First-principles data

Formula; Space group; Method; Result
Y3Pd3InAl2; Amm2, orthorhombic; r2SCAN+rVV10; atomic volume 20.3 Å³ per atom
MgSb2O6; P4_2/mnm, tetragonal; r2SCAN+U+rVV10; net spin moment 0.00 μB per atom
ScZr3; P63/mmc; r2SCAN meta-GGA; "mass per unit volume 5.61 g/cc; energy relative to competing phases 7 meV per atom; cohesive energy of the solid 5.27 eV atom⁻¹; Fermi-level density of states 0.70 per eV per atom"
TaSe5 (021) surface; Cmcm, orthorhombic; r2SCAN+D4; workfunction 4.67 eV